Computed values

[r2SCAN] Ba2Pt4In3Bi (P-4m2, tetragonal): field gradient Vzz (Ba) = -1.11 ×10²¹ V/m², field gradient's asymmetry (Ba) = 0.44, quadrupole coupling size (Ba) = 6.32 MHz, highest NQR line (Ba) = 3.26 MHz, field gradient Vzz (Bi) = -22.3 ×10²¹ V/m², field gradient's asymmetry (Bi) = 0.00
[r2SCAN] potassium lanthanum hexacyanoferrate(II) (P-31c, trigonal): formation energy = -0.33 eV per atom
[r2SCAN] Au5Al3 (P4/mmm): formation energy = -0.31 eV per atom
[r²SCAN + spin-orbit coupling] K4Sr2SnP4 (Cc): valence spin splitting = 0.00 meV, valence spin splitting coefficient α = 0.05 eV Å, conduction spin splitting = 0.00 meV
[r2SCAN] Li2ZnGeO4 (Pmn21): elastic constant (C11) = 211 GPa, elastic constant (C12) = 68.3 GPa, elastic constant (C13) = 59.6 GPa, elastic constant (C22) = 142 GPa, elastic constant (C23) = 51.6 GPa, elastic constant (C33) = 163 GPa
[r2SCAN] YAgIn (P63/mmc): quadrupole coupling size (In) = 348 MHz, highest NQR line (In) = 58.0 MHz
[r2SCAN] Y2Ga6Al (P-3m1, trigonal): field gradient Vzz (Y) = 1.04 ×10²¹ V/m², field gradient's asymmetry (Y) = 0.00, field gradient Vzz (Ga) = -4.76 ×10²¹ V/m², field gradient's asymmetry (Ga) = 0.95, quadrupole coupling size (Ga) = 19.7 MHz, highest NQR line (Ga) = 11.2 MHz
[r2SCAN] SrCaGa2Sn2 (P63/mmc, hexagonal): permittivity at 633 nm (ε1) = 11, permittivity at 633 nm (ε2) = 20
[r2SCAN] weberite-type La3TaO7: elastic constant (C44) = 63.6 GPa, elastic constant (C55) = 91.7 GPa, elastic constant (C66) = 69.0 GPa
[r2SCAN] LaMgZn2Si2 (P-3m1, trigonal): mean Bader basin volume (La) = 23.0 Å³, mean Bader basin volume (Mg) = 6.0 Å³, mean Bader basin volume (Zn) = 17.5 Å³, mean Bader basin volume (Si) = 25.3 Å³
[r2SCAN] Ba3SrPd8 (R3m): states at the Fermi level per eV per atom of its element (Ba 5d) = 0.31, states at the Fermi level per eV per atom of its element (Sr 4d) = 0.16, states at the Fermi level per eV per atom of its element (Pd 4d) = 0.11
[r²SCAN + spin-orbit coupling] Cu6PS5Br (R3c): valence spin splitting = 0.00 meV, conduction spin splitting = 0.00 meV
[r²SCAN+rVV10] francium phosphide (P63/mmc, hexagonal): colour CIELAB (L*) = 59, colour CIELAB (a*) = -4, colour CIELAB (b*) = -3, colour CIELAB (C*) = 6
[r2SCAN] Nb15Mo (Cmmm, orthorhombic): absorption of a small sphere in water (400 to 700 nm) = 12 μm²/μm³, absorption of a small sphere in water (700 to 1350 nm) = 4.5 μm²/μm³
[r2SCAN] Ag6SeF12 (R-3, rhombohedral): electrons per atom (filled shells, Ag 4d) = 9.7, band centre from the Fermi level (filled shells, Ag 4d) = -1.72 eV, electrons per atom (filled shells, Se 4p) = 1.7, band centre from the Fermi level (filled shells, Se 4p) = -7.67 eV, electrons per atom (filled shells, F 2p) = 5.6, band centre from the Fermi level (filled shells, F 2p) = -4.41 eV
[HSE06] Cs2U3(HPO3)4(PO4)2 (C2/m): computed band gap = 3.38 eV